First-principles data

According to PBE, CoP₂V(112̄0) surface [P6₃/mmc] (8.2 Å thin film) has a surface energy σ of 1.94 J m⁻². According to r2SCAN, In2AlBAs4 [Pmm2] has a volume of 22.9 Å³ per atom. At the LDA level, the (001) surface of rock-salt InN [Fm-3m] (11.6 Å film) (remark: doubtful) shows a vacuum work function of 4.63 eV. At the MACE-MPA-0 (machine-learned potential) level, NiAgCu4 [Cm] shows a lowest optical phonon frequency at Γ (imaginary shown as negative) of 109.1 cm⁻¹. At the PBEsol level, Fe₆Ge₂LiSi₂ [R3m] shows a ρ_calc of 6.866 g/cm^3, an average distance from each atom to its closest neighbor of 2.401 angstrom, an a-axis length of 4.905 angstrom, a c lattice constant of 18.92 angstrom, a Ge–neighbour distance averaged over the 6 closest atoms of 2.438 angstrom and a Si–neighbour distance averaged over the 6 closest atoms of 2.420 angstrom. At the MACE-MPA-0 (machine-learned potential) level, MnNiTe₂(101̄0) surface [P3̄m1] (7.0 Å thin film) shows a surface energy σ of 0.22 J m⁻². According to PBEsol, Si₂TaTi(010) surface [P6̄m2] (8.7 Å thin film) has a surface energy σ of 2.13 J m⁻². At the HSE06 level, GeInO₇ScSi [P1] shows a calculated band gap of 5.17 eV. At the HSE06 level, Pb5S4Se [I4/mmm] shows a calculated band gap of 0.58 eV. According to PET-OMat-S (machine-learned potential), a Cl_S center in a sheet of SSeTa₄ (site fraction 1/4) has a substitutional energy of 0.77 eV. At the RPBE level, ScTaRuFe [P4mm] shows a mean density of states in a window of roughly ±0.2 eV centred on E_F of 0.354 states/eV per atom, a spin polarization near E_F of 37.59 % and a maximum local spin moment of 0.338 μ_B. According to LDA, a V_Hf× center in a sheet of HfTe₂ (hafnium ditelluride) (36-atom supercell) has a calculated E_LUMO − E_HOMO of 0.000 eV.